According to r2SCAN, intrinsic part, bands filled at 300 K, monoclinic Pt$_5$SbSe$_3$ (#7) has a spin Hall conductivity in r2SCAN of 194 ħ/e S/cm and a spin Hall conductivity in r2SCAN with the spin along its own flow of 474 ħ/e S/cm.
According to r2SCAN, intrinsic part, bands filled at 300 K, orthorhombic Ta$_6$WMo$_5$N$_8$ (#25) has a spin Hall conductivity in r2SCAN of -273 ħ/e S/cm and a spin Hall conductivity in r2SCAN with the spin along its own flow of 523 ħ/e S/cm.
According to r2SCAN, intrinsic part, bands filled at 300 K, tetragonal YPtSe (#129) has a spin Hall conductivity in r2SCAN of 55 ħ/e S/cm.
At the r2SCAN, intrinsic part, bands filled at 300 K level, Li4PbBi3 (I4/mmm) shows a spin Hall conductivity in r2SCAN of 305 ħ/e S/cm and a spin Hall conductivity in r2SCAN with the spin along its own flow of 144 ħ/e S/cm.
According to r2SCAN, intrinsic part, bands filled at 300 K, Pt3Pb2Sb (Cmcm) has a spin Hall conductivity in r2SCAN of 595 ħ/e S/cm and a spin Hall conductivity in r2SCAN with the spin along its own flow of 346 ħ/e S/cm.
According to r2SCAN, intrinsic part, bands filled at 300 K, tetragonal CaBi$_2$ (#141) has a spin Hall conductivity in r2SCAN of 491 ħ/e S/cm and a spin Hall conductivity in r2SCAN with the spin along its own flow of 357 ħ/e S/cm.
According to r2SCAN, intrinsic part, bands filled at 300 K, trigonal Ta$_5$VC$_3$ (#157) has a spin Hall conductivity in r2SCAN of -1040 ħ/e S/cm and a spin Hall conductivity in r2SCAN with the spin along its own flow of 192 ħ/e S/cm.
According to r2SCAN, intrinsic part, bands filled at 300 K, trigonal Cu$_7$Pd$_2$Te$_{12}$ (#162) has a spin Hall conductivity in r2SCAN of 555 ħ/e S/cm and a spin Hall conductivity in r2SCAN with the spin along its own flow of 520 ħ/e S/cm.
At the r2SCAN, intrinsic part, bands filled at 300 K level, hexagonal AcAu$_5$ (#191) shows a spin Hall conductivity in r2SCAN of 808 ħ/e S/cm and a spin Hall conductivity in r2SCAN with the spin along its own flow of 470 ħ/e S/cm.
According to r2SCAN, intrinsic part, bands filled at 300 K, Hf3Ge2 (P4/mbm) has a spin Hall conductivity in r2SCAN of -304 ħ/e S/cm and a spin Hall conductivity in r2SCAN with the spin along its own flow of 42 ħ/e S/cm.
According to r2SCAN, intrinsic part, bands filled at 300 K, tetragonal ScSbTe (#129) has a spin Hall conductivity in r2SCAN of -115 ħ/e S/cm.
According to r2SCAN, intrinsic part, bands filled at 300 K, monoclinic Ag$_4$Pd$_4$Au$_2$Po$_4$Te$_7$ (#12) has a spin Hall conductivity in r2SCAN of 837 ħ/e S/cm and a spin Hall conductivity in r2SCAN with the spin along its own flow of 327 ħ/e S/cm.
According to r2SCAN, intrinsic part, bands filled at 300 K, hexagonal LiPt$_4$InBi$_3$ (#187) has a spin Hall conductivity in r2SCAN of 41 ħ/e S/cm and a spin Hall conductivity in r2SCAN with the spin along its own flow of 339 ħ/e S/cm.
At the r2SCAN, intrinsic part, bands filled at 300 K level, Tl4PbBi3 (Pmm2) shows a spin Hall conductivity in r2SCAN of 499 ħ/e S/cm and a spin Hall conductivity in r2SCAN with the spin along its own flow of 129 ħ/e S/cm.
According to r2SCAN, intrinsic part, bands filled at 300 K, cubic CaPt$_3$S$_4$ (#223) has a spin Hall conductivity in r2SCAN of 11 ħ/e S/cm and a spin Hall conductivity in r2SCAN with the spin along its own flow of 0 ħ/e S/cm.
At the r2SCAN, intrinsic part, bands filled at 300 K level, tetragonal Ta$_3$Nb$_6$H$_5$O$_7$ (#123) shows a spin Hall conductivity in r2SCAN of -91 ħ/e S/cm and a spin Hall conductivity in r2SCAN with the spin along its own flow of 31 ħ/e S/cm.